Compound, Space group, Case, Method, Remark, Result
Er2NCl2, P-3m1, -, r²SCAN, -, intraband plasma energy at the r2SCAN level 3.53 eV; ρ(300 K) for 8 nm × 8 nm wire from r2SCAN 47.7 micro-ohm cm; ρph(77 K) from Ziman's resistivity formula 7.67 micro-ohm cm; Drude momentum relaxation time at room temperature calculated with r²SCAN 7.4 fs; r2SCAN phonon-limited TCR at room temperature 0.386 % per K; resistivity ratio of the least conductive to the most conductive direction at the r2SCAN level 96.70
Ba3SrMg2Te2O12, No. 160, -, r²SCAN, -, average volume per atom 13.2 Å^3/atom
CaMnSnO4, No. 26, -, r2SCAN+U, -, average volume per atom 12.0 Å^3/atom
Mg3Ir2In2, R-3m, -, "the bands' velocities (r2SCAN, with PBEsol's spin-orbit correction)", -, "Drude plasma frequency from r2SCAN, SOC-corrected where applicable 4.61 eV"
LuHgIn, No. 189, (10-12) surface plane, r²SCAN, -, E_surf 0.97 J m-2
Nb3Al2, P4/mbm, -, r²SCAN, -, shear elastic modulus 104 GPa; Young's modulus E 258 GPa
ZrMo2O8, Pmn21, "element: O, site: O4", the Bethe-Salpeter equation for an X-ray absorption spectrum (on r2SCAN's bands), at one of O's 6 sites, BSE absorption cross-section at the first O K-edge peak 4.27 Mb
Ag3Te2, P-421m, -, r²SCAN, -, bulk modulus K 47 GPa
PaSc2Fe, No. 63, -, "r2SCAN, from the optical spectrum", -, Drude plasma energy ħω_p 2.38 eV
Cd2ZnTe2S, No. 36, -, HSE, -, calculated bandgap energy 1.95 eV
BaAg3Al5, No. 63, -, GGA-PBEsol, -, net magnetization 0.00 μ_B/atom
manganotapiolite (MnTa2O6), -, -, r2SCAN+U, without scattering by spins, "κph,a (300 K, r2SCAN+U BTE) 6.79 W/(m K); lattice thermal conductivity along the b axis at room temperature (BTE, r2SCAN+U) 6.79 W/(m K); c-axis lattice thermal conductivity at room temperature from the Boltzmann transport equation with r2SCAN+U 6.20 W/(m K); lattice thermal conductivity along the most conductive direction at room temperature (BTE, r2SCAN+U) 6.79 W/(m K); directionally averaged isotopically pure lattice thermal conductivity κ_lat at room temperature from the Boltzmann transport equation with r²SCAN+U 6.60 W/(m K)"